| crystal | symmetry | theory | result | expt. |
|---|---|---|---|---|
| MgAuAl | F-43m | r2SCAN | volumetric mass density 6.94 g/cm3; density of states at the Fermi level 0.38 per eV per atom | - |
| Be3RaO4 | No. 190 | r2SCAN | volumetric mass density 5.87 g/cm3; E_compound − E_competing phases 10 meV per atom; cohesive energy Ec 5.88 eV/atom | - |
| LiTcO4 | Fd-3m | r2SCAN | volumetric mass density 3.49 g/cm3; cohesive energy Ec 4.94 eV/atom | - |
| Ac4OsBr4 | C2/c | r2SCAN | volumetric mass density 6.89 g/cm3; E_compound − E_competing phases 52 meV per atom; cohesive energy Ec 4.49 eV/atom | - |
| actinium oxide (Ac2O3) | No. 164 | r²SCAN+rVV10 | volumetric mass density 9.21 g/cm3; E_compound − E_competing phases -476 meV per atom; cohesive energy Ec 6.90 eV/atom | density 9.19 g/cm³ (printed as specific gravity) |
| WTiLi2O6 | No. 7 | r2SCAN | volumetric mass density 5.47 g/cm3; E_compound − E_competing phases 39 meV per atom; cohesive energy Ec 5.94 eV/atom | - |
| AgPd3Ba2 | No. 194 | r2SCAN | volumetric mass density 8.61 g/cm3; cohesive energy Ec 3.72 eV/atom; density of states at the Fermi level 0.365 per eV per atom | - |
| RhNbSb | No. 186 | r2SCAN | volumetric mass density 9.83 g/cm3; E_compound − E_competing phases 248 meV per atom; cohesive energy Ec 5.14 eV/atom; density of states at the Fermi level 0.76 per eV per atom | - |
| MnLiSe2 | No. 123 | r2SCAN | volumetric mass density 4.96 g/cm3; E_compound − E_competing phases 97 meV per atom; cohesive energy Ec 3.39 eV/atom; density of states at the Fermi level 0.35 per eV per atom | - |
| HfOCl2 | P21/m | r²SCAN+rVV10 | volumetric mass density 5.85 g/cm3; cohesive energy Ec 5.79 eV/atom | - |
| scandium oxychloride (ScOCl) | No. 59 | r²SCAN+rVV10 | volumetric mass density 2.90 g/cm3; E_compound − E_competing phases 18 meV per atom; cohesive energy Ec 6.12 eV/atom | - |
| aluminum tetraoxycarbide (Al4CO4) | No. 36 | r2SCAN | volumetric mass density 2.74 g/cm3; E_compound − E_competing phases -2 meV per atom; cohesive energy Ec 6.22 eV/atom | - |
| Pd2Cu2Zn3Sn | R-3m | PBEsol | volumetric mass density 9.58 g/cm3; density of states at the Fermi level 0.30 per eV per atom | - |
| Sc4TbS5 | No. 166 | r2SCAN | volumetric mass density 4.51 g/cm3; E_compound − E_competing phases 21 meV per atom; density of states at the Fermi level 0.52 per eV per atom | - |
| LiAsH2 | No. 5 | r²SCAN+rVV10 | volumetric mass density 2.24 g/cm3; E_compound − E_competing phases 140 meV per atom; cohesive energy Ec 2.48 eV/atom | - |
| C15 Rh2Lu | No. 227 | r²SCAN+rVV10 | volumetric mass density 12.55 g/cm3; E_compound − E_competing phases -58 meV per atom; cohesive energy Ec 6.20 eV/atom; density of states at the Fermi level 0.51 per eV per atom | - |
| AcBaTe2 | No. 194 | PBEsol | volumetric mass density 6.70 g/cm3; density of states at the Fermi level 0.49 per eV per atom | - |
| BaGaO4B | No. 174 | r2SCAN | volumetric mass density 5.18 g/cm3; E_compound − E_competing phases 59 meV per atom; cohesive energy Ec 5.82 eV/atom | - |
| Y2CaPo3 | No. 164 | PBEsol | volumetric mass density 7.44 g/cm3; density of states at the Fermi level 0.46 per eV per atom | - |
| nitrogen trifluoride (NF3) | No. 186 | rev-vdW-DF2 | volumetric mass density 1.90 g/cm3; E_compound − E_competing phases -474 meV per atom | - |
| lanthanum chromite (LaCrO3) | No. 167 | r²SCAN+U | volumetric mass density 6.75 g/cm3; E_compound − E_competing phases -125 meV per atom | LaCrO3 (perovskite, Pnma): density 6.74 g/cm³ |
| AlNaK2As2 | No. 72 | r²SCAN+rVV10 | volumetric mass density 2.89 g/cm3; E_compound − E_competing phases -64 meV per atom; cohesive energy Ec 2.87 eV/atom | density 2.85 g/cm³ (orthorhombic, X-ray density) |
| 1T-MnLi2O2 | - | r2SCAN | volumetric mass density 3.69 g/cm3; E_compound − E_competing phases 39 meV per atom; cohesive energy Ec 4.34 eV/atom | - |
| K5H2 | R-3m | r²SCAN+rVV10 | volumetric mass density 1.13 g/cm3; E_compound − E_competing phases 59 meV per atom; cohesive energy Ec 1.44 eV/atom; density of states at the Fermi level 0.33 per eV per atom | - |
| Ga2PbS4 | No. 79 | r²SCAN+rVV10 | volumetric mass density 4.88 g/cm3; E_compound − E_competing phases 36 meV per atom; cohesive energy Ec 3.85 eV/atom | Ga2PbS4 (orthorhombic, Fddd): density 4.858 g/cm³ (single crystal, calculated from X-ray cell) |
| zinc-blende aluminum arsenide | - | r2SCAN | volumetric mass density 3.70 g/cm3; E_compound − E_competing phases -626 meV per atom; cohesive energy Ec 3.86 eV/atom | density 3.76 g/cm³ (cubic, 300 K), cohesive energy 3.78 eV per atom (bulk 3D crystal) |
| ZnLiSbO4 | No. 74 | r2SCAN | volumetric mass density 5.58 g/cm3; E_compound − E_competing phases 33 meV per atom; cohesive energy Ec 4.18 eV/atom | - |
| NbI2Cl3 | No. 31 | r²SCAN+rVV10 | volumetric mass density 3.59 g/cm3; E_compound − E_competing phases 59 meV per atom; cohesive energy Ec 3.37 eV/atom | - |
| CdZnSe2 | R3m | r²SCAN+rVV10 | volumetric mass density 5.51 g/cm3; E_compound − E_competing phases 27 meV per atom; cohesive energy Ec 2.85 eV/atom | - |
| TiTc | Pm-3m | r2SCAN | volumetric mass density 8.20 g/cm3; E_compound − E_competing phases -48 meV per atom; cohesive energy Ec 6.00 eV/atom; density of states at the Fermi level 0.79 per eV per atom | - |
| ordered LiMg0.5Cd1.5 | No. 65 | r2SCAN | volumetric mass density 5.48 g/cm3; cohesive energy Ec 1.55 eV/atom; density of states at the Fermi level 0.292 per eV per atom | - |
| monoclinic lithium zirconate | - | r²SCAN+rVV10 | volumetric mass density 4.24 g/cm3; E_compound − E_competing phases -22 meV per atom; cohesive energy Ec 5.96 eV/atom | density 4150 kg/m³ (298 K, theoretical density) |